First-principles data

At the rev-vdW-DF2 level, the reaction Rh(Cp)* → Rh* + (Cp)* on Rh(111) (remark: DFT didn't follow the whole path) shows a TS Rh···C distance (bond cleavage) of 2.08 Å, a ν‡ (magnitude of the imaginary frequency, fixed slab) of 82 1/cm, a q_ads(TS), net Bader charge of -0.09 e and a ZPE correction to E_a,fwd of -0.08 eV.